Calculated properties

bare (001) face of tetragonal-phase SrTiO3, terminated by a TiO2 plane, etch step *TiF + HF(g) → *TiF-F + H (on 1 O) (HF splitting its H-F bond; once the site has reacted with 1 HF), 1.21 nm² cell by r2SCAN+rVV10 (remark: a surface atom is also pulled from its site) → length of the new Ti-F bond in the product 1.84 Å